Within ωB97X-D3(BJ), the reactant complex of the gas-phase protolysis Cu(iPr-amd) + HN(CH3)2 → Cu(N(CH3)2) + HiPr-amd (singlet; HiPr-amd: N,N'-diisopropylacetamidine, iPr-amd: N,N'-diisopropylacetamidinate) is found to have a Cu-N distance (bond that the reaction breaks) of 1.89 Å, a Cu-N Mayer bond order (bond that the reaction breaks) of 0.81, a H-N distance (bond that the reaction breaks) of 1.02 Å, a H-N Mayer bond order (bond that the reaction breaks) of 0.94, a Cu-N distance (bond that the reaction forms) of 1.96 Å and a Cu-N Mayer bond order (bond that the reaction forms) of 0.51.